Computed values

formula  space group  theory  remark  formation energy referenced to the Cmmm phases of Mg2PtPd3 and Mg2PtAg3 [meV per atom]
intermetallic Mg4Pt2AgPd5  C2/m, monoclinic  HSE06  doubtful: it includes the strain energy of another functional's geometry  -14.04